First-principles data

Within r2SCAN, Mo3AlB8 in P6/mmm is found to have a volume of 9 Å³/atom.